Simulation summary

1. OH-terminated amorphous SiO2 (4.1 OH nm⁻²), band of the symmetric Si-Cl stretch of Cl bonded to Si (mixed with the skeletal bend at Si bonded to two Cl, O and Si; Si-Si stretch of Si bonded to three Cl and Si; the lower in wavenumber of 2 such; one mode per cell) at the reacting site after the step O-H* + Si2Cl6 → O-Si(SiCl3)Cl2* + HCl (SiCl3 = trichlorosilyl), A_cell = 1.5 nm²: rev-vdW-DF2 (remark: one small patch, and a learned potential made the glass; the product may have lower forms) mean length of the stretching bonds 2.054 Å